Ca7Ge3N2 (space group Cmmm) was studied in r2SCAN meta-GGA, where its shear modulus equals 39 GPa and its elastic modulus equals 94 GPa.

Within r2SCAN meta-GGA, Y4Ni2Zn3 (space group Cmmm) is found to have a shear modulus of 37 GPa and an elastic modulus of 95 GPa.

Within r²SCAN+U, Ba2Ti3O8 (space group C2/m) is found to have an average volume per atom of 14.5 Å³/atom.

Within r2SCAN meta-GGA, Lu4CoGe8 (space group Pmm2, no. 25) is found to have a shear modulus of 56 GPa and an elastic modulus of 138 GPa.

Within r2SCAN meta-GGA, Mn2TiGa (space group P4/mmm, no. 123) is found to have a bulk modulus of 108 GPa.

Within HSE06 with independent particles, SrP (space group P-62m) (wavelength: 589) is found to have an electronic dielectric constant ε_∞ (HSE06, IPA) of 6.50.

Within r2SCAN meta-GGA, Ni4AlGe3 (space group Cm, no. 8) is found to have an average volume per atom of 13.1 Å³/atom.

a (311)-oriented TiTaSi surface (space group Fmmm, no. 69) was studied in r2SCAN meta-GGA, where its workfunction equals 4.30 eV.

ZrTiC (space group Imma) (double counting: fixed, bands: r2scan, kelvin: 600) was studied in r²SCAN+DMFT at 600 K with a fixed double counting, where its magnetic-ion PDOS normalized to the total DOS at the poorer DMFT gap edge (0 when the gap is absent or determined by a wide band) equals 0.00 %.

Sc2CuSi2 (space group P4/mbm, no. 127) was studied in r2SCAN meta-GGA, where its density ρ equals 4.21 g/cc, its energy relative to the most stable decomposition products equals 74 meV per atom, its cohesive energy E_c equals 4.95 eV atom⁻¹ and its DOS at E_F equals 0.52 per eV per atom.

Within r2SCAN meta-GGA, Sr3CrN3 (space group P63/m, no. 176) is found to have a ΔH_f of -0.98 eV atom⁻¹.

rock-salt SnTe (space group Fm-3m, no. 225) was studied in DFT (PBEsol), where its total magnetic moment per atom equals 0.00 Bohr magnetons per atom.

Tm6Ni2Hg (space group Immm, no. 71) was studied in PBEsol+DMFT at 600 K with a fixed double counting, paramagnetic (remark: 4f levels left out; 4f moments left out), where its DMFT-calculated electronic gap of the paramagnet equals 0.0 eV, its DMFT mass renormalization equals 1.03, its Sommerfeld coefficient γ per formula unit from DMFT equals 20.0 mJ/(mol K²), its maximum instantaneous local moment along a single axis (DMFT) equals 1.01 μB and its largest long-lived local moment along one axis in paramagnetic DMFT equals 0.03 μB.

CsCu2P (space group I41/amd, no. 141) was studied in AFQMC on cohesion (against r²SCAN+rVV10), where its ΔE_coh (AFQMC − DFT) equals -0.27 eV atom⁻¹.

Within r2SCAN meta-GGA, the (011) surface of Ni3B (space group Pnma) (no spin) is found to have a workfunction of 4.80 eV.

a (01-12)-oriented BiInO2 surface (space group R-3m, no. 166) was studied in r²SCAN+rVV10, where its surface energy γ equals 0.85 J/m2.